Simulation summary

## theta-aluminum(III) oxide, (H(i) + F(O)) complex, charge -1, spin 1/2, on the O site with 3 Al at a mean 1.83 Å, about C1 symmetry, nucleus: Al with 4 O at 1.78 to 1.83 Å, 2.61 Å from the atom with the most spin
r2SCAN on HSE06 geometries results
remark: this charge is never the stable one
aluminum-27 nuclear quadrupole coupling eQV_zz/h: 3.75 MHz
Voronoi spin population of the atom: 0.178 electrons

## near-interfacial C_i defect in the SiO2-on-4H-SiC(1-100) structure, within the a-SiO2 film, 5.1 Å away from interface no. 2, (1 O, 1 Si)-coordinated at net charge +2, (1 O, 2 Si)-coordinated at net charge -2
HISS results
remark: one site in one model; includes a wider rearrangement of the stack; the defect moves or rebonds away from this site; not converged with the cell's size; the same calculation in HSE06 missed its lab check
effective electron correlation energy, U_eff, of the defect in charge state +1: 0.42 eV

## α-cristobalite SiO2(101) with 4.9 single silanols per nm², band of the Si-O stretch of OH bonded to Si (mixed with the motion of the slab's own bonds; the lower in wavenumber of 2 such; one mode per cell) at the reacting site before the step O-HfCl3* + H2O2 → O-HfCl2(OOH)* + HCl (earlier: HfCl4 binds at O-H and loses Cl as HCl), 1.6 nm² cell
DFT (PBEsol) results
remark: not checked against measurements
absolute IR intensity A per cell (E-field perpendicular to the surface): 27 km/mol

## m-hafnium(IV) oxide, (V(Hf) + W(Hf)) complex, net magnetization 1 μB (q = +1), 0 μB (q = 0), metastable geometry for q = 0
r2SCAN meta-GGA results
remark: one charge is never the lowest (negative U); from an extrapolated curve; such barriers missed their lab check, and real ones can be far lower
activation barrier for capture of an electron at charge +1, Marcus model: 0.94 eV

## molybdenum in Im-3m, no. 229, Ta-O pair (Ta on Mo's site and interstitial O), supercell with 108 lattice sites
r2SCAN meta-GGA results
pair separation r(Ta–O) for the most stable structure identified: 2.12 Å

## interstitial Cl in amorphous InGaZnO4 (cooled at 3 K/ps), mean over sites
HSE06 (relaxed in HSE06) + transition-state theory with r2SCAN prefactors results
remark: a learned potential made the glass; not checked against measurements; a lower hop is often missed; one hop doesn't show how mobile it is
log10 of the Cl hopping rate in s⁻¹ over the lowest barrier, charge state -1, at 100 °C: -3.0
log10 of the Cl hopping rate in s⁻¹ over the lowest barrier, charge state -1, at 250 °C: 1.5
log10 of the Cl hopping rate in s⁻¹ over the lowest barrier, charge state -1, at 400 °C: 4.0

## β-Si3N4(10-10) with surface densities of 4.5 nm⁻² for NH2 and 4.5 nm⁻² for NH, those unreacted N-H bonds that were held in place (8 per cell) around the step N-H* + Hf(NMe2)4 → N-Hf(NMe2)3* + HNMe2, computational cell 1.3 nm² in area
finite-field PBEsol results
remark: not checked against measurements; each bond is taken as a local mode
summed IR stretch intensity (before the step, E ⊥ surface): 15 km/mol

## niobium(III) nitride in Fm-3m, no. 225, constant hydrostatic P = 8 GPa, tension ∥ [111], other σ_ij relaxed, σ and ε referenced to the state under P alone
RPBE results
remark: in r2SCAN the structure is unstable, or nearly so, even before it's strained
σ_true at 1% tensile strain: 1.80 GPa
σ_true at 2.5% tensile strain: 4.73 GPa
σ_true at 5% tensile strain: 10.1 GPa
σ_true at 7.5% tensile strain: 14.6 GPa
σ_true at 10% tensile strain: 18.2 GPa
σ_true at 12.5% tensile strain: 20.3 GPa

## Ho-doped tetragonal (P42/nmc) HfO2 with Ho on 12.5% of cation sites and compensating vacancies on 3.12% of O sites, fully relaxed, single Hf28Ho4O62 SQS
r2SCAN+rVV10 results
remark: the tetragonal cell is distorted, and is tetragonal only on average
unit-cell volume per cation site: 33.37 Å³

## substitutional N on the Si sublattice with added H, close to the interface of SiO2 on Si(001) (model 3), 3.9 Å from interface 1 on the Si side
r2SCAN meta-GGA results
remark: one site in one model; this method missed its lab check
length of the Si-H bond, charge 0: 1.484 Å
harmonic Si-H bond-stretching frequency, q = 0: 2215 1/cm
anharmonic silicon-hydrogen stretching wavenumber, charge 0: 2143 1/cm
harmonic Si–D stretching frequency, charge state 0: 1593 1/cm
anharmonic Si-D stretching frequency, charge state 0: 1556 1/cm

## Cd-doped Ge (Fd-3m, 3.12 at.% substitutional Cd, 1.4×10²¹ cm⁻³), neutral dopants arranged periodically, fixed undoped r2SCAN cell, without spin-orbit interaction, E_c evaluated at L
HSE06 on r2SCAN geometries results
remark: this method missed its lab check; the band edge that is followed isn't the host's outermost in this method
theoretical Δ(E_C − E_V) of the pristine host with the same density p of jellium-compensated holes: -0.034 eV

## isolated Rh atom on substrate-free 1T-ZrS2 single layer with a cross-layer S vacancy pair on nearest-neighbour top and bottom sites, at the transition state for crossing the sheet
r2SCAN+rVV10 results
out-of-plane distance from the centre plane of the sheet: 0.82 Å
deformation energy of the sheet: 0.66 eV

## AlN (0001) face with adsorbed fluorine (F/top-layer Al atomic ratio = 0.75), surface N atom (bonded to Al, and to C of the adsorbate; 0.2 Å below the adsorbate-free surface's top heavy atom) beside reacted CF2 (split into C (on Al and N) and 2 × F (on Al)), surface coverage 1.00 nm⁻²
r2SCAN ΔSCF on r2SCAN+rVV10 geometries results
remark: its lab check passed, but had no case like this; the slab has an unscreened polarization field; the slab's own field lowers the top's lines by roughly 0.55 eV against the substrate's; other products may be lower
N 1s binding energy (referenced to the vacuum level of the adsorbate-free surface, calibrated to one measured line): 406.15 eV
ΔE_B(N 1s) relative to the substrate line: 2.82 eV
N 1s CLS in the initial-state approximation, relative to the substrate peak: 1.85 eV

## GaSb (F-43m) with Te on 6.25% of the Sb sites (1.1×10²¹ cm⁻³), periodic array of neutral dopants, at the undoped r2SCAN+rVV10 lattice, no spin-orbit coupling
r2SCAN meta-GGA results
remark: not checked against measurements
E_F − E_C (rigid-band approximation, undoped host at the same electron concentration): 0.659 eV
density of states at E_F with the host bands unperturbed and E_F shifted to give the same electron concentration: 6.5e+21 per eV per cm³

## gas-phase dissociation Co(CO)2(NO)(PMe3)⁻ → Co(CO)2(PMe3) + NO⁻
ωB97M-V//ωB97X-D3(BJ) results
remark: not checked against measurements; spin-contaminated
dissociation energy (T = 0 K): 2.20 eV

## elemental silicon, (Ni(i) + Se(Si)) complex, net spin moment: 1 μB for charge +1, 0 μB for charge 0
HSE06 hybrid DFT results
remark: such values missed their lab check
PL FWHM (0 K, electron capture, initial charge +1): 0.06 eV
emission bandwidth at 0 K for hole capture by a center of charge 0: 0.06 eV

## the reaction Ti(CH3)Cl3* → TiCl3* + CH3* on Si-terminated C54-TiSi2(111) precovered with 5.9 I per nm², 1.36 nm² cell
optB88-vdW//rev-vdW-DF2 results
remark: the same calculation in rev-vdW-DF2 missed its lab check on clean surfaces' barriers; an adsorbed state may be short-lived; the layer has a lower arrangement that the search missed; only an estimate, as no saddle converged
intrinsic activation energy of the surface step, from the adsorbed reactant: 0.51 eV

## Ta_6 on single-layer MoSe2, best structure from the search, no reaction with the substrate
HSE06+D3(BJ)//r2SCAN+rVV10 results
remark: the same calculation in r2SCAN+rVV10 missed its lab check; rests on an intact structure that is metastable against reacting with the surface
E_b/n relative to isolated adatoms (positive = attractive): 2.94 eV
E_b/n relative to isolated gas-phase atoms (positive = bound): 5.46 eV
E_4 + E_2 − E_N (adsorbed clusters, N the total number of atoms): 5.59 eV

## reaction Ir(MeCp)(cod)* → Ir(MeCp)* + cod* on Ir(111) precovered with 3.7 NH per nm², 1.61 nm² cell, cod: 1,5-cyclooctadiene
harmonic transition-state theory on RPBE//rev-vdW-DF2 results
remark: the layer has a lower arrangement that the search missed; the layer rearranges into a higher form than its reference, and a lower one may exist; the search may have missed a lower arrangement of the layer; the path may rise further; only an estimate, as no saddle converged; may be too fast, as any rise to the separated fragments isn't counted; the reactant is unbound in this method, so this means little
log10 k_f(200 °C) in s⁻¹: -12.5
log10 k_f(300 °C) in s⁻¹: -7.8
log10 k_f(400 °C) in s⁻¹: -4.6

## first-order saddle point on the gas-phase ligand-exchange pathway from SiH2I2 + In(CH3)3 to SiHI2CH3 + InH(CH3)2, singlet pathway
ωB97X-D3(BJ) results
bond-breaking Si···H distance: 1.53 Å
Mayer bond order for the Si-H bond being cleaved: 0.69
bond-breaking In···C distance: 2.36 Å
Mayer bond order for the In-C bond being cleaved: 0.44
distance between the Si and C atoms of the bond being made: 2.20 Å
Mayer bond order of the incipient Si···C bond: 0.68

## amorphous In-Ga-Zn oxide (In:Ga:Zn = 4:1:1), O atom (neighbours Zn at 2.08 Å (which has 5 O), In at 2.10 Å (6 O), In at 2.14 Å (6 O), In at 2.30 Å (6 O)), defect-free, quenched sample 5
LAK ΔSCF on r2SCAN geometries results
remark: not checked against measurements; a learned potential made the glass
ΔE_B(O 1s) with respect to the pristine-film O average: -0.37 eV

## zinc-blende ZnS in F-43m, no. 216, (V(S) + Cl(S)) complex, defect charge of +1
r2SCAN meta-GGA results
QTAIM charge of a single Zn atom 1.2 Å away from the defect centre: 0.46 e
q_Bader(Zn) averaged over 2 atoms 2.7 Å from the defect center: 0.74 e
q_Bader(S) averaged over 2 atoms 3.1 Å from the defect center: -0.93 e
q_Bader(Zn) averaged over 2 atoms 3.2 Å from the defect center: 0.97 e
q_Bader(S) averaged over 2 atoms 3.2 Å from the defect center: -0.93 e
q_Bader(S) averaged over 2 atoms 4.2 Å from the defect center: -0.93 e

## Si3N4 on polar GaN surfaces, Si atom (bonded to 4 N at 1.70 to 1.80 Å; 1.8 Å from the defect's centre; 2.6 Å into the amorphous Si3N4 from the interface at the Ga face (0001) of GaN) at an N dangling bond (backed by two Si) (charge -1; 3.2 Å into the amorphous Si3N4 from the interface at the Ga face (0001) of GaN) in a stack
HSE06 hybrid DFT results
remark: one small model of the interface; the defect has rebonded away from its first site
net charge on Si from ground-state IAO population analysis: 1.47 e

## Ti at the Σ9 (114)[1-10] symmetric tilt grain boundary in fcc Rh, one solute atom per 1.23 nm²
r2SCAN meta-GGA results
remark: only its sign was checked against measurements; the host has moments that may be an artifact; the fracture surfaces are metastable
ΔW_sep per solute atom (Rice-Wang), solute at the most stable site of either fracture surface, negative for embrittlement: -0.27 eV
areal change in separation energy caused by the solute, for the most favorable site on either fracture surface: -0.04 J m-2